Within r2SCAN, an O atom (bonded to 1 In and 2 Ga; 3.29 Å from the defect) at interstitial H (charge -1; as H on metal; nearest metals Zn at 1.7 Å, In at 1.8 Å, In at 2.8 Å, Ga at 3.3 Å and Zn at 3.5 Å) in InGaZnO4 (amorphous, quench rate = 3 K/ps) (remark: such values missed their lab check; a learned potential made the glass; usually not the lowest form at this charge) is found to have an electric quadrupole coupling constant C_Q of the O-17 nucleus of 4.73 MHz and an asymmetry parameter η of the electric field gradient tensor of 0.24.